Q: What does a mean-field microkinetic model on rev-vdW-DF2 (worse than guessing on published processes) give for the three-pulse thermal ALD process for CoSi₂ with Co₂(CO)₈ first, SiH₄ second and H₂ third on Si-terminated CoSi₂(111) (doses: 10 Pa for 2 s then 100 Pa for 10 s then 100 Pa for 10 s, with 5 s purges) (remark: this model missed its lab check; growth from the precursor alone may be false; the model has no sink for the precursor's carbon, so any that stays limits growth; no growth of CoSi2, with solid SiC favoured; that may be false, as this functional puts deposition too far uphill)?
A: The net Co GPC at 100 °C is 0.00 atoms/nm² and the net Si GPC at 100 °C is 0.00 atoms/nm².

Task: estimate the a mean-field microkinetic model on r²SCAN+rVV10//rev-vdW-DF2 (worse than guessing on published processes) result for the CoSi film grown by thermal ALD from sequential Co(CO)₃(NO) and SiH₃CH₃ exposures, in that order, on Co/Si-terminated CoSi(100) (doses: 10 Pa for 2 s then 100 Pa for 10 s, with 5 s purges) (remark: this model missed its lab check; growth from the precursor alone may be false; the model has no sink for the precursor's carbon, so any that stays limits growth; saturation is unsure, as dense layers rebuild the surface; the slab's lower magnetic state isn't used; unlimited, CVD-like growth from an endless supply of gas, off the film's composition, with solid SiO2 favoured; the amount may depend on the film's assumed reach; the precursor alone deposits more if its residues can form a compound).
Answer: net Co GPC at 300 °C 160 atoms/nm², net Si GPC at 300 °C 320 atoms/nm², net Co GPC at 400 °C 220 atoms/nm² and net Si GPC at 400 °C 440 atoms/nm²